Computed values

2×1 Si(001) surface (clean except at the reaction site), band of the Si-H stretch of SiH bonded to three Si (2 modes per cell) at the reacting site before the step H* + H* → H2(g) (at the two atoms of one dimer (Si-H and Si-H)), cell area 2.4 nm² | r²SCAN+rVV10 | mean bond length ⟨r⟩ of the stretching bonds 1.491 Å | interatomic force constant along the bond axis, from the Cartesian Hessian 16.2 eV/Å²